DFT results

Within PBE+D4, In2GaAl3N6 (Cm) (-3.6% biaxial strain in the (001) plane, other dimensions held) (remark: doubtful) is found to have a hole eff. mass (directional harmonic avg.) of 1.064 m_0. Cd5S4Se (R3m) (+0.8% biaxial strain in the (10-10) plane) was studied in PBE+D3, where its hole eff. mass (directional harmonic avg.) equals 0.320 m_0. Within PBE, TiSiO4 (C222_1) (using the GeSiO4 cell parameters) (remark: doubtful) is found to have a hole eff. mass (directional harmonic avg.) of 2.900 m_0. Within r2SCAN+rVV10, SnSiO4 (Cmmm) (+1.5% (010) biaxial strain) is found to have a hole eff. mass (directional harmonic avg.) of 1.355 m_0, an elastic strain energy of 10.16 meV/atom and a mean in-plane stress (negative in compression) of 11.07 GPa. Within PBE, murdochite-type Mg6MnO8 (remark: doubtful) is found to have a hole eff. mass (directional harmonic avg.) of 6.125 m_0 and a maximum site-projected spin moment of 2.507 μ_B. Within optB86b-vdW, magnesium cadmium tin oxide (MgCd2SnO4) (Amm2) (under uniaxial strain of -2% in the [010] direction) is found to have a hole eff. mass (directional harmonic avg.) of 0.569 m_0. Li2PtF6 (P42/mnm) was studied in PBE (remark: doubtful), where its hole eff. mass (directional harmonic avg.) equals 7.468 m_0. Within r2SCAN, cubic RbPbI3 is found to have a hole eff. mass (directional harmonic avg.) of 0.152 m_0. GeSnBr2I2 (R3m) (-2.4% uniaxial strain along [1-100]) was studied in rev-vdW-DF2 (remark: doubtful), where its hole eff. mass (directional harmonic avg.) equals 1.840 m_0. PbMg3Se2Te2 (Cm) was studied in GLLB-SC, where its hole eff. mass (directional harmonic avg.) equals 0.728 m_0. Within PBE, orthorhombic LaTaO4 (-2.4% (001) biaxial strain) (remark: doubtful) is found to have a hole eff. mass (directional harmonic avg.) of 2.432 m_0. Within r2SCAN+rVV10, KLaSn2O6 (P4/mmm) (+2% biaxial strain in the (110) plane) is found to have a hole eff. mass (directional harmonic avg.) of 1.916 m_0, an elastic strain energy of 10.60 meV/atom and a mean in-plane stress (negative in compression) of 6.217 GPa. Within PBEsol, ZnSnSi2O7 (C2) is found to have a hole eff. mass (directional harmonic avg.) of 1.885 m_0, a modulus of rigidity (Hill average) of 38.20 GPa and a polycrystalline Young's modulus (Hill) of 106.3 GPa. cadmium zinc sulfide (CdZn2S3) (P3m1) (-1.6% (0001) biaxial strain) was studied in PBE, where its hole eff. mass (directional harmonic avg.) equals 0.501 m_0. Within rev-vdW-DF2, WMo3Se6Te2 (P3m1) is found to have a hole eff. mass (directional harmonic avg.) of 1.260 m_0. lead titanium tin oxide (Pb2TiSnO6) (R3m) was studied in PBEsol+U, where its hole eff. mass (directional harmonic avg.) equals 0.831 m_0.